Calculated properties

We ran PET-MAD-S 1.6 (machine-learned potential) on the KYS2(11-20) surface (R-3m) (6.1 Å thick film) and found that its E_surf is 0.86 J m-2. We ran PET-OMat-S (machine-learned potential) on CoPtRhCuAl8 (Cmmm) and found that its ω_max(Γ) of the simulation cell is 382.7 cm^-1. When the ordered Ga0.5Al0.5Sb(010) surface (Cm) (6.6 Å thick film) is calculated with DFT-PBE, the conduction band minimum below the vacuum level is 4.65 eV. When the ordered In0.5Al0.5P0.5As0.5(11-20) surface (P3m1) (4.1 Å thick film) is calculated with rev-vdW-DF2, the conduction band minimum below the vacuum level is 3.84 eV.